Simulation summary

compound, symmetry, theory, electron effective mass m* [m_e]
monoclinic Mg4ZnCdO6, Pm, r²SCAN, 0.28